Calculated properties

| formula | space group | functional | result |
|---|---|---|---|
| tetragonal Pd3Sc4Li3 | P4/mmm, no. 123 | GGA-PBE | magnetization M 0.00 Bohr magnetons per atom |
| tetragonal RuNiP | P4/nmm, no. 129 | the learned potential PET-OMATPES, at its own relaxed structure and not DFT's | MLIP equilibrium volume V_0 11.75 Å³ per atom; formation energy E_f from a purely MLIP-based relaxation -0.487 eV per atom; ML-potential energy above competing phases at the potential's own optimised structure 113 meV atom⁻¹ |
| KNaGdTaO5 | P4/nmm | r²SCAN | magnetization M 0.78 Bohr magnetons per atom |
| monoclinic VFe2O5 | C2/c, no. 15 | HSE | calculated direct band gap 1.50 eV; calculated density 4.13 g cm⁻³ |